DFT results

When tetragonal BaCaSc$_{2}$O$_{5}$ (space group P4/mmm, No. 123) is calculated with DFT-HSE06, the computed VBM–CBM gap is 3.83 eV.

When monoclinic Bi$_{2}$Cd$_{3}$OF$_{10}$ (space group C2, No. 5) is calculated with r²SCAN+rVV10, the computed VBM–CBM gap is 3.07 eV.

We ran r²SCAN+U on Al4Mo2O9 (space group P-3c1) and found that its computed VBM–CBM gap is 4.10 eV.

When orthorhombic thallium bromide (space group Cmcm, No. 63) is calculated with r²SCAN+rVV10, the computed VBM–CBM gap is 2.37 eV. In experiments on TlBr (CsCl type, Pm-3m), the band gap is 2.68 eV (indirect).

When monoclinic magnesium metavanadate (space group C2/c, No. 15) is calculated with DFT-HSE06, the computed VBM–CBM gap is 4.44 eV.

When CsBa2AgHg2Te2Se2F2 (space group Cm) is calculated with DFT-HSE06, the computed VBM–CBM gap is 2.00 eV.

When rhombohedral LiV$_{6}$O$_{7}$ (space group R$\bar{3}$, No. 148) is calculated with DFT-r2SCAN, the computed VBM–CBM gap is 0.00 eV.

When orthorhombic CuTi$_{2}$O$_{5}$ (space group Cmcm, No. 63) is calculated with r²SCAN+U, the computed VBM–CBM gap is 0.38 eV.

When K3BaSc4AsSe7 (space group Cm) is calculated with DFT-HSE06, the computed VBM–CBM gap is 1.64 eV.

We ran DFT-r2SCAN on tetragonal NiPb$_{2}$ (space group I4/mcm, No. 140) and found that its computed VBM–CBM gap is 0.00 eV.

We ran r²SCAN+rVV10 on rhombohedral Pb$_{3}$VO$_{4}$(PO$_{4}$) (space group R3m, No. 160) and found that its computed VBM–CBM gap is 3.52 eV.

We ran DFT-r2SCAN on rhombohedral TlIrS$_{2}$ (space group R$\bar{3}$m, No. 166) and found that its computed VBM–CBM gap is 0.00 eV.